Task: estimate the DFT-PBEsol result for Ca3IrSn3 in P-1.
Answer: N(E) within ~0.4 eV of EF 0.452 states/eV per atom

Q: What does DFT (LDA) give for NiPt₂AgCu₄ in Pmm2?
A: The N(E) within ~0.4 eV of EF is 0.714 states/eV per atom.